Calculated properties

When the band of the antisymmetric C-H stretch of CH3 bonded to Si (4 modes per cell) at the reacting site after the step O-H* + O-SiMe2(NMe2)* → (O)2SiMe2* + HNMe2 (earlier: SiMe2(NMe2)2 binds at O-H and loses NMe2 as HNMe2) on amorphous SiO2 with 4.1 OH per nm² (1.5 nm² cell) is calculated with rev-vdW-DF2 (remark: not checked against measurements; one small patch, and a learned potential made the glass; the product may have lower forms), the I<sub>IR</sub> per cell (E ⊥ surface) is 3.3 km/mol.

When the band of the antisymmetric Ge-H stretch of GeH3 bonded to Ge (mixed with the antisymmetric Ge-H stretch of GeH3 bonded to Si; 2 modes per cell) at the reacting site after the step Ge2H6(g) → GeH3* + GeH3* (at neighbouring atoms of two dimers in one row (bare Si and bare Ge)) on Si(001)-(2×1) surface terminated with hydrogen except at the reaction site (cell area 2.4 nm²) is calculated with rev-vdW-DF2 (remark: not checked against measurements; the product may have lower forms), the I<sub>IR</sub> per cell (E ⊥ surface) is 25 km/mol.